DFT results

[transition-state theory with Eckart tunneling on ωB97M-V//ωB97X-D3(BJ)] the gas-phase reaction MoO2Br2 + SiH(OSiH3)3 → MoH(O)2Br + SiBr(OSiH3)3, second reactant: a molecular model of a hydride; surface modeled: silica (remark: not checked against measurements): log10 of the rate constant in cm³ molecule⁻¹ s⁻¹ (100 °C, high-pressure limit) = -30.4, log10 of the rate constant in cm³ molecule⁻¹ s⁻¹ (200 °C, high-pressure limit) = -27.4, log10 of the rate constant in cm³ molecule⁻¹ s⁻¹ (300 °C, high-pressure limit) = -25.4, log10 of the rate constant in cm³ molecule⁻¹ s⁻¹ (400 °C, high-pressure limit) = -24.0
[r²SCAN] amorphous In-Ga mixed oxide with a molar In-to-Ga ratio of 1:2, O atom (bonded to 3 Ga; to 1 In and 3 Ga without the defect; 2.65 Å from the defect) at an O vacancy (charge 0; the missing O was bonded to 1 In and 3 Ga; nearest metals In at 1.8 Å, Ga at 1.9 Å, Ga at 2.3 Å, Ga at 2.3 Å and Ga at 3.2 Å) (remark: not checked against measurements; a learned potential made the glass; with the core hole its sign may differ): initial-state O 1s binding-energy shift (relative to its element's mean in the defect-free film) = 0.30 eV, initial-state O 1s binding-energy shift (relative to the same atom without the defect) = -0.04 eV
[r²SCAN+rVV10] free-standing HfO2 slab (parent phase: polar orthorhombic Pca21, orientation: (111), cation layers: 5), polar axis ∥ c, biaxial strain ε = +3%, 1 × (OH⁻ on the +P face, H⁺ on the −P face) added per 48 Å² surface cell (remark: the same calculation in HSE06 missed its lab check; sensitive to the arrangement of H; the k-mesh can miss a band edge): ionisation energy (from the bulk band edge, polarization's positive face) = 7.11 eV, ionisation energy (from the bulk band edge, polarization's negative face) = 6.23 eV
[HSE06 ΔSCF on r²SCAN+rVV10 geometries] silanol-terminated SiO2 (α-cristobalite, (101) face) with 4.9 single ≡Si–OH sites per nm², C atom (in a molecule with no bond to the surface; bonded to 3 H and N; one of 2 alike) of intact adsorbed HNMe2, surface coverage 0.61 nm⁻² (remark: its lab check passed, but had no case like this): core-level C 1s binding energy (from the vacuum level of the adsorbate-free surface, calibrated to one measured line) = 291.34 eV
[HSE06 on r²SCAN geometries] low-density amorphous InGaZnO4 (4.75 g/cm³), In atom (neighbours O at 2.06, 2.10, 2.13, 2.18 and 2.23 Å; H at 2.30 Å; nearest metal Ga at 2.90 Å; 2.3 Å from the defect) at interstitial H (charge 0; as H on metal; nearest metals In at 2.3 Å, In at 2.5 Å, In at 2.6 Å, Ga at 2.7 Å and In at 2.8 Å) (remark: a learned potential made the glass; the structure isn't a minimum in HSE06; this method's Ga and In couplings were 30 to 70% too small in two measured radicals; the isotropic part lacks core polarization; this form is never the stable one in HSE06): isotropic ¹¹⁵In hyperfine coupling = -199 MHz, principal ¹¹⁵In hyperfine value (smallest in size) = -184 MHz, principal ¹¹⁵In hyperfine value (middle in size) = -205 MHz, principal ¹¹⁵In hyperfine value (largest in size) = -208 MHz
[a collision-limit estimate on r²SCAN-D4//PBE0-D3(BJ)] the gas-phase reaction WF6(PMe3) → WF6 + PMe3 (remark: not checked against measurements): log10 of an upper bound on the high-pressure rate constant in s⁻¹ (200 °C) = 10.5, log10 of an upper bound on the high-pressure rate constant in s⁻¹ (300 °C) = 11.8, log10 of an upper bound on the high-pressure rate constant in s⁻¹ (400 °C) = 12.6
[one-shot HSE06 on r²SCAN+rVV10 orbitals and geometries] (100) slab in vacuum with 6 cation layers cleaved from bulk α-PbO2-type TiO2 (space group Pbcn), bare slab, Miller indices for a 4.5 × 5.5 × 4.9 Å cell (remark: not checked against measurements; the k-mesh can miss a band edge): ionisation energy (mean of both faces) = 8.83 eV
[r²SCAN+rVV10] single Sb atom on freestanding 1H-MoSe2 monolayer with one Se vacancy in the top Se layer, adatom site after deposition from below: Bader charge of Sb = 0.35 e, Hirshfeld moment of Sb = 1.63 μB, net spin moment = 1 μB, shortest Sb-Se distance = 2.59 Å
[LAK on r²SCAN geometries] non-crystalline In–Ga–Zn oxide with [In]:[Ga]:[Zn] = 4:2:3, O atom (bonded to 1 In, 1 Ga and 2 Zn; 3.32 Å from the defect) at an O vacancy (charge +2; the missing O was bonded to 2 In and 1 Zn; nearest metals Zn at 2.0 Å, In at 2.4 Å, In at 2.6 Å, In at 3.1 Å and Zn at 3.1 Å) (remark: such values missed their lab check; a learned potential made the glass): quadrupole coupling C_Q of ¹⁷O = -3.93 MHz
[scalar-relativistic Hartree-Fock] single gas-phase pair of neutral Cs and La atoms, lowest electronic state found, relative to the separated-atom limit (remark: not checked against measurements): interaction energy (1.4 Å apart) = 99.16 eV, interaction energy (1.5 Å apart) = 72.66 eV, interaction energy (1.6 Å apart) = 53.35 eV, interaction energy (1.8 Å apart) = 28.87 eV, interaction energy (2 Å apart) = 15.91 eV, interaction energy (2.2 Å apart) = 8.759 eV
[ωB97M-V without VV10//ωB97X-D3(BJ)] gaseous WMe4, name: tetramethyltungsten (remark: not checked against measurements): mean static electronic polarizability = 15.1 Å³
[ωB97X-D3(BJ)] gaseous Ca(OH)⁻, singlet, anion of: hydroxocalcium: Ca-O distance = 2.045 Å